Calculated properties

[harmonic transition-state theory on rev-vdW-DF2] reaction MoCp(CO)2(NO)* → MoCp(CO)2* + NO* on Mo(110) precovered with 1.7 (Cp) per nm², cell cross-section 1.75 nm^2 (remark: this method missed its lab check on clean surfaces' barriers; the barrier may be too high, as the path starts above the reactants' lowest state; may be too fast, as any rise to the separated fragments isn't counted): log10 of the reaction probability per collision from the gas (300 °C, if the layer doesn't block it) = 0.0
[r2SCAN + Boltzmann transport with a constant relaxation time] HfNiP (space group Pnma), r2SCAN structure, axes b < a < c (remark: this method missed its lab check on Hall coefficients for a constant mean free path; a component's sign depends on the scattering that is assumed): ordinary weak-field Hall coefficient at 295 K (negative if electron-like) (field along a) = 2.27 ×10⁻¹⁰ m³/C, ordinary weak-field Hall coefficient at 295 K (negative if electron-like) (field along b) = -0.325 ×10⁻¹⁰ m³/C, ordinary weak-field Hall coefficient at 295 K (negative if electron-like) (field along c) = 5.88 ×10⁻¹⁰ m³/C, ordinary weak-field Hall coefficient at 295 K (negative if electron-like) (averaged over directions) = 2.61 ×10⁻¹⁰ m³/C
[r2SCAN ΔSCF on r2SCAN+rVV10 geometries] bare RuAl(110), surface Ru atom (bonded to 6 Al and 4 Ru, and to C of the adsorbate; 0.1 Å above the adsorbate-free surface's top heavy atom) beside reacted COS (split into CO (on Ru) and S (on Al and Ru)), coverage 1.00 per nm² (remark: its lab check passed, but had no case like this; other products may be lower): core-level Ru 3d5/2 binding-energy shift (relative to the substrate's own line) = 0.61 eV, initial-state part of the Ru 3d5/2 shift (relative to the substrate's own line) = 0.46 eV, final-state (screening) part of the Ru 3d5/2 shift (relative to the substrate's own line) = 0.15 eV
[RPA@PBEsol//r2SCAN+rVV10] GaMe3 adsorbed on TiN(111), with a full layer of NH in the places of the next N, adsorbed as the whole molecule, 1.08 per square nanometre (remark: not checked against measurements; an idealized termination): adsorption energy (negative if bound) = -0.47 eV
[r2SCAN+rVV10] clean Pt(111) surface, reaction Hf(NMe2)4 → C8H23HfN4* + H* (by C-H scission; Hf(NMe2)4 = tetrakis(dimethylamido)hafnium) at a full inhibitor layer of trimethoxy(propyl)silane (bound by Si(nPr)(OMe)3 → SiC6H15O3* + ½ H2; 1.8 per nm²), simulation cell cross-section 1.67 nm²: Bader charge of the reacting C atom at the transition state = 0.46 e, Bader charge of the reacting H atom at the transition state = 0.00 e
[harmonic transition-state theory on r2SCAN+rVV10//rev-vdW-DF2] reaction COH* → OH* + C* on Si-terminated C54-TiSi2(111) (remark: the same calculation in rev-vdW-DF2 missed its lab check on barriers; the surface itself rearranges): log10 of the backward rate constant in s⁻¹ (300 °C, per site at unit coverages) = -4.2
[HSE06] OH on P's site in free-standing monolayer phosphorene: most stable charge with Fermi level in mid gap = 0.00 e, only stable charge = 0.00 e
[RPBE on rescaled r2SCAN geometries] Ru (space group P63/mmc), free-standing 0.44 nm diameter [2-1-10] nanowire, 3 atoms per repeat: density of states at the Fermi level = 1.25 states/(eV atom)